Calculated properties

With rVV10, we obtain for monoclinic In2SrCl2Br2 (C2/m) a ΔEf of -1.63 eV per atom.

With HSE06 hybrid DFT, we obtain for cubic CsRbSe (F-43m) a ΔEf of -1.16 eV per atom.

With WC, we obtain for orthorhombic Ga2Al2PAs3 (Fmm2) a ΔEf of -0.40 eV per atom.

Calculations on KFe2IO6 (R3) with r2SCAN meta-GGA yield a ΔEf of -1.23 eV per atom.

Calculations on orthorhombic CdHg3Se2Te2 (Cmm2) with HSE06 hybrid DFT (remark: doubtful: it includes the strain energy of another functional's geometry) yield a ΔEf of -0.37 eV per atom.

With HSE06 hybrid DFT, we obtain for hexagonal Ti4B2PSe (P-6m2) (remark: doubtful: it includes the strain energy of another functional's geometry) a ΔEf of -0.99 eV per atom.

With HSE06 hybrid DFT, we obtain for orthorhombic Mo2WRh5 (Amm2) a ΔEf of -0.27 eV per atom.

Calculations on rhombohedral Sc2AsO (R-3m) with GGA-PBEsol yield a ΔEf of -2.03 eV per atom.

Calculations on triclinic MgZnSn2P3Sb (P1) with r2SCAN meta-GGA yield a ΔEf of -0.26 eV per atom.

Calculations on orthorhombic TaAl2W6Ti3 (Imm2) with vdW-DF (remark: doubtful: it includes the strain energy of another functional's geometry) yield a ΔEf of -0.06 eV per atom.

Calculations on orthorhombic Mg2GeO4 (magnesium orthogermanate) (Fddd) with vdW-DF-cx (remark: doubtful: it includes the strain energy of another functional's geometry) yield a ΔEf of -2.35 eV per atom.

Calculations on tetragonal In2Pd3Zn (P4/mmm) with MS-B86bl yield a ΔEf of -0.53 eV per atom.